First-principles data

When gaseous AlF2(NH2) (name: amidodifluoroaluminium) is calculated with r2SCAN-D4//ωB97X-D3(BJ) (remark: this method's mean absolute error is over its lab check's limit), the ionization energy without geometry relaxation is 10.61 eV.

We ran r2SCAN+rVV10 on O_ad on free-standing puckered single-layer SnS and found that its thermodynamically stable charge state with the Fermi level at mid-gap is 0.00 e.